Computed values

When Sb₂Te₃ (space group R3̄c) (-2% [11̄00] uniaxial strain) is calculated with r²SCAN, the calculated Eg^dir is 0.790 eV.
When Zr4VC4 (space group I4/m) is calculated with GGA-PBEsol, the elastic modulus C13 is 91.14 GPa, the elastic modulus C33 is 434.7 GPa, the elastic modulus C44 is 113.0 GPa, the largest on-site spin moment is 0.490 Bohr magnetons, the isotropic Poisson ratio (VRH) is 0.220 and the speed of sound (longitudinal, polycrystalline) is 7.619 km/s.
We ran HSE on NaHg₂GaO₄ (space group I4̄2m) and found that its calculated Eg^dir is 1.233 eV and its hole conductivity effective mass (directional harmonic mean) is 0.637 m0.
When Cd2B2SiO7 (space group P-421m) is calculated with SevenNet-0 (machine-learned potential), the bulk elastic modulus is 152 GPa.